TaNbNi (#69) | HSEsol | density of states within about 0.2 eV of the Fermi energy 0.808 states/eV per atom
C16H28N2S2Zn (C2) | HSE06+D3 | average S-site bond length (first coordination sphere) 1.706 Å
ZrVSe4 (P2/m) | r²SCAN+rVV10 | mean distance d_avg of the 6 nearest atoms from the V site 2.550 Å
rhombohedral perovskite BiAlO3, ε_biax = +0.5% in the (11-20) plane | DFT (r2SCAN) | cell volume per atom 11 Å³/atom
MgSc2Ir (#123), ε_biax = +0.5% in the (110) plane | hybrid DFT (HSE06) | calculated Eg 0.0 eV
CdTiO3 (I4/mcm) | GLLB-SC | CBM effective mass 0.37 mₑ
Al7P2As3N2 (#160) | PET-OMat-S (machine-learned potential) | formation energy from the elements -0.5 eV/atom
In4GaAlN3As3 (Cm), at 10 GPa | rMS-RPBEl | density of states within about 0.4 eV of the Fermi energy 0.147 states/eV per atom